Within r2SCAN meta-GGA, aluminium oxyfluoride (P-6m2, No. 187) is found to have a volume of 10.3 A^3/atom.

Within at 0 K, r²SCAN, Ba3Al3N5 (P213) is found to have a largest component of the clamped Pockels tensor of 3.15 pm/V, a constant-strain EO figure of merit n³r in the most favorable direction of 42.0 pm/V and a highest ratio of constant-strain n³r to relative permittivity along the field of 2.43 pm/V.

Pt<sub>2</sub>SeI<sub>2</sub> (I4<sub>1</sub>/amd, No. 141) was studied in r2SCAN meta-GGA, where its volume equals 34.8 A^3/atom.

Within r²SCAN+U, InCr(BO<sub>3</sub>)<sub>2</sub> (R-3, No. 148) (remark: the magnetic order is undecided) is found to have a site magnetic moment (max.) of 2.47 μB, a spontaneous magnetization of 0.37 T and an energy change from FM to the most stable non-FM ordering of 0.0 meV per magnetic atom.

Within HSE06 hybrid DFT, polonium(IV) oxide (Fm-3m, No. 225) (treated as non-magnetic) is found to have a theoretical band gap E<sub>g</sub> of 2.60 eV.

Within r²SCAN+U, MnS (P63/mmc) is found to have a rigidity modulus of 39 GPa and a tensile modulus of 101 GPa.

Within r²SCAN+rVV10, Cu<sub>2</sub>In<sub>2</sub>Te<sub>3</sub>I<sub>2</sub> (C2, No. 5) is found to have a volume of 32.1 A^3/atom.

Ba4PtSb2 (I-42d) was studied in r²SCAN+rVV10, where its rigidity modulus equals 15 GPa and its tensile modulus equals 40 GPa.

Within HSE06 hybrid DFT, the thallium lead fluoride TlPbF<sub>3</sub> (Pm-3m, No. 221) (remark: or more) is found to have a HSE06 minimum direct VB1–VB2 splitting near the VBM of 3.00 eV.

the titanium vanadium carbide Ti<sub>2</sub>V<sub>2</sub>C<sub>3</sub> (Cmmm, No. 65) was studied in a learned potential, on a structure that the potential relaxed and DFT didn't, where its volume after relaxation with a machine-learning interatomic potential instead of DFT equals 10.64 A^3/atom, its MLIP formation energy (MLIP-relaxed structure, no DFT relaxation) equals -0.710 eV atom⁻¹ and its ΔE<sub>MLIP</sub> vs. competing phases (MLIP-relaxed, not DFT-relaxed) equals 22 meV/atom.

Zn<sub>2</sub>SiSe<sub>4</sub> (P-42m, No. 111) was studied in r²SCAN+rVV10, where its net magnetization equals 0.00 Bohr magnetons per atom.

Within r2SCAN meta-GGA, CdGa<sub>4</sub>ON<sub>4</sub> (Cmc2<sub>1</sub>, No. 36) is found to have an optical dielectric constant calculated with r2SCAN of 5.56.